First-principles data

crystal; symmetry; method; remark; formation energy referenced to the Fm-3m phases of InSe and GaSe [meV atom⁻¹]
InGaSe₂ (indium gallium selenide); P4/mmm, no. 123; DFT-r2SCAN; doubtful; 12.79
InGa₃Se₄ (indium gallium selenide); Pm-3m, no. 221; rSCAN; doubtful: it includes the strain energy of another functional's geometry; 17.29
In₃GaSe₄ (indium gallium selenide); Pm-3m, no. 221; DFT-HSE06; doubtful; 8.770